Calculated properties

Q: What does PET-MAD-S 1.6 (machine-learned potential) give for tetragonal ordered Hg0.2Zn0.8S [No. 119]?
A: The E_form is -0.85 eV per atom.

Task: estimate the DFT-LDA result for trigonal Ca2BiCl [No. 156] (remark: doubtful: it includes the strain energy of another functional's geometry).
Answer: E_form -1.48 eV per atom

Q: What does r2SCAN meta-GGA give for trigonal HfSSe [No. 164] (P-3m1 order with 38% unlike pairs) (remark: doubtful: it includes the strain energy of another functional's geometry)?
A: The E_form is -1.68 eV per atom.

Q: What does DFT-LDA give for rock-salt SrSe [No. 225]?
A: The E_form is -2.12 eV per atom.
When it is measured, the formation enthalpy is -385.8 kJ/mol (298 K).

Task: estimate the DFT (PBE) result for trigonal Au5Ag6In3 [No. 156] (remark: doubtful: it includes the strain energy of another functional's geometry).
Answer: E_form 0.05 eV per atom

Task: estimate the vdW-DF2 result for Ge2BiSb3Se8 [Cm].
Answer: E_form -0.32 eV per atom

Task: estimate the PBE+D3(BJ) result for BiS2 [C2/m].
Answer: E_form -0.44 eV per atom

Q: What does DFT (PBEsol) give for monoclinic ordered Hf0.5Zr0.25Ti0.25N [No. 8]?
A: The E_form is -1.95 eV per atom.

Q: What does DFT (PBE) give for trigonal ordered Mg0.25Cd0.25Zn0.5O [No. 156] (remark: doubtful: it includes the strain energy of another functional's geometry)?
A: The E_form is -1.65 eV per atom.

Task: estimate the r2SCAN+D3(BJ) result for W3TiS4Te4 [Pm].
Answer: E_form -0.57 eV per atom

Task: estimate the DFT-LDA result for Sn5GeSi4 [Imm2].
Answer: E_form 0.11 eV per atom

Q: What does PET-MAD-S 1.6 (machine-learned potential) give for rhombohedral Hf3Si3N8 [No. 146]?
A: The E_form is -1.35 eV per atom.

Task: estimate the r2SCAN meta-GGA result for cubic ZrOS [No. 216].
Answer: E_form -2.10 eV per atom

Task: estimate the PET-OMat-S (machine-learned potential) result for Ti3Co3SiGe2 [P-62m].
Answer: E_form -0.67 eV per atom

Task: estimate the WC result for hexagonal AgBa3N [No. 194] (remark: doubtful: it includes the strain energy of another functional's geometry).
Answer: E_form -0.35 eV per atom

Q: What does DFT (PBE) give for trigonal Ti5ZrN6 [No. 164] (remark: doubtful)?
A: The E_form is -1.71 eV per atom.

Task: estimate the MACE-MPA-0 (machine-learned potential) result for EuPbTi2O6 [P4/mmm].
Answer: E_form -2.88 eV per atom

Task: estimate the DFT-LDA result for orthorhombic ScCrH2 [No. 47] (remark: doubtful: it includes the strain energy of another functional's geometry).
Answer: E_form -0.26 eV per atom

Task: estimate the DFT (PBE) result for tetragonal Co12ZnAl3 [No. 123].
Answer: E_form -0.11 eV per atom

Q: What does DFT (PBE) give for hexagonal MoAg [No. 187]?
A: The E_form is 0.52 eV per atom.

Q: What does DFT (PBEsol) give for hexagonal ordered Cd0.5Zn0.5Te [No. 186] (remark: doubtful: it includes the strain energy of another functional's geometry)?
A: The E_form is -0.35 eV per atom.

Task: estimate the LAK result for hexagonal Mo3Sn [No. 194] (remark: doubtful: it includes the strain energy of another functional's geometry).
Answer: E_form 0.25 eV per atom

Q: What does PET-OMAD-S (machine-learned potential) give for B1 HfC?
A: The E_form is -1.01 eV per atom.
In experiments on it, the formation enthalpy is -230.1 kJ/mol (298 K).

Task: estimate the SevenNet-l3i5 (machine-learned potential) result for ScInN2 [R-3m].
Answer: E_form -0.84 eV per atom